DFT results

LiMnRuBr6 (space group P-1) by r2SCAN+U+rVV10 -> volume 24.8 Å³/atom
CaBeGe (space group P4/nmm), no spin by GGA-PBE -> theoretical band gap 0.00 eV
CuMnCl4 (space group P21/c) by r2SCAN+rVV10 -> net magnetic moment 0.00 μB/atom
LaI2 (lanthanum diiodide) (space group I4/mmm) by r2SCAN+rVV10 -> density 6.01 g/cm³, cohesive energy 4.02 eV/atom, states at Fermi level 0.377 per eV per atom